- Be4Zn3CdSe8 (space group P1): HSE06 calculated band gap 3.39 eV
- Pb3S2Se (space group C2/c), -1.6% biaxial strain parallel to (001): WC (remark: doubtful: the gap is so narrow that the bands may be crossed or inverted) calculated band gap 0.06 eV